Computed values

We ran DFT (r2SCAN) on Ti2MnFe (space group P4/mmm) and found that its B0 is 55 GPa.

We ran r2SCAN+rVV10 on AgHg2GaTe4 (space group I-42m) and found that its main component Vzz of the EFG tensor at Hg is -1.97 ×10²¹ V/m², its quadrupole asymmetry parameter for mercury is 0.00, its absolute value of the nuclear quadrupole coupling constant of mercury is 18.4 MHz and its highest nuclear quadrupole resonance frequency of mercury is 9.21 MHz.

We ran DFT (r2SCAN) on Ti11Au4Zn9 (space group Cmmm) and found that its main component Vzz of the EFG tensor at Au is -16.5 ×10²¹ V/m², its quadrupole asymmetry parameter for gold is 0.11, its absolute value of the nuclear quadrupole coupling constant of gold is 218 MHz and its highest nuclear quadrupole resonance frequency of gold is 109 MHz.

When Mg₆VO₈ (space group Fm3̄m, No. 225) is calculated with r2SCAN+U, the T_Curie is 1.4 K, the magnetic transition temperature from mean-field theory (MFT) is 2.0 K, the Weiss constant θ is 2.0 K, the magnon bandwidth is 2.7 meV, the magnon stiffness is 4.1 meV Å² and the A_exch is 0.01 pJ/m.

When HfS2 on MoO3 is calculated with r2SCAN+rVV10 (remark: unreliable, as it has next to no gap), the interface spacing is 2.866 Å.

When a V(100)/NbAs(001) junction is calculated with r2SCAN+rVV10 (remark: the work of separation and contact potential missed their lab checks), the W_sep is 3.00 J m⁻² and the contact potential difference Φ(V) − Φ(NbAs) is -0.69 eV.

We ran DFT (r2SCAN) on SrAlSi₅O₂N₇ (space group P1, No. 1) (remark: signs depend on the cell's orientation) and found that its SHG tensor component d13 is -0.45 pm/V, its SHG tensor component d14 is -0.01 pm/V and its SHG tensor component d11 is 0.00 pm/V.

When a Si interstitial (Siᵢ) in thortveitite-type Sc₂Si₂O₇ is calculated with r2SCAN with HSE06 band edges (remark: further charges may be stable), the ZPL of the conduction-band-to-defect transition (initial charge state +3) is 3.53 eV, the relaxation energy for electron capture in charge state +3 is 1.75 eV, the average vibrational quantum for electron capture by a centre of charge +3 is 55 meV, the classical CC-diagram barrier to nonradiative electron trapping by a defect of charge +3 is 0.45 eV, the emission maximum assuming radiative electron capture by a center of charge +3 is 1.77 eV and the spectral width of the emission at T = 300 K (e⁻ capture, initial q = +3) is 0.82 eV.

When KMo(SO4)2 (space group P-3) is calculated with r2SCAN + spin-orbit coupling, the magnetocrystalline anisotropy K is -0.28 MJ/m³ and the magnetic anisotropy energy (MAE) is -0.29 meV per magnetic atom.

When a tetragonal GeO₂(110)/Ba₃P₄(110) junction is calculated with r2SCAN+rVV10, the interfacial dipole shift is 3.29 eV.

When hole-type charge carriers in LuCuS₂ (space group P3m1, No. 156) is calculated with HSE06 + spin-orbit coupling, the absolute Seebeck coefficient S(T = 300 K) at doping level N = 1e+18 cm⁻³ is 550 μV/K, the absolute Seebeck coefficient S(T = 300 K) at doping level N = 1e+19 cm⁻³ is 356 μV/K, the absolute Seebeck coefficient S(T = 300 K) at doping level N = 1e+20 cm⁻³ is 187 μV/K and the absolute Seebeck coefficient S(T = 300 K) at doping level N = 1e+21 cm⁻³ is 58 μV/K.

We ran DFT (r2SCAN) on Pt₂ZrAl (space group Pnma, No. 62) and found that its main component Vzz of the EFG tensor at Pt is -15.7 ×10²¹ V/m² and its quadrupole asymmetry parameter for platinum is 0.46.

When n-type carriers in orthorhombic CaF₂ is calculated with HSE06 + spin-orbit coupling, the absolute Seebeck coefficient S(T = 600 K) at doping level N = 1e+18 cm⁻³ is -504 μV/K, the absolute Seebeck coefficient S(T = 600 K) at doping level N = 1e+19 cm⁻³ is -308 μV/K and the absolute Seebeck coefficient S(T = 600 K) at doping level N = 1e+20 cm⁻³ is -132 μV/K.

When TaSn₂ deposited on In₂AsP(001) is calculated with DFT (r2SCAN), the interfacial energy γ is 0.70 J m⁻².

We ran DFT (r2SCAN) on CuWO₃F₂ (space group P2₁/m, No. 11) and found that its O a-axis RMS displacement at 298 K is 0.108 Å, its RMS atomic displacement (O, b axis, 298 K) is 0.119 Å, its √⟨u_c²⟩ of O at 298 K is 0.102 Å, its F a-axis RMS displacement at 298 K is 0.108 Å, its RMS atomic displacement (F, b axis, 298 K) is 0.105 Å and its √⟨u_c²⟩ of F at 298 K is 0.101 Å.

When the 197Au Mössbauer spectrum of YAuSe₂ (space group Ima2, No. 46) is calculated with DFT (r2SCAN), the quadrupolar splitting for Au is -3.25 mm/s, the main component Vzz of the EFG tensor at Au is -28.7 ×10²¹ V/m² and the quadrupole asymmetry parameter for gold is 0.64.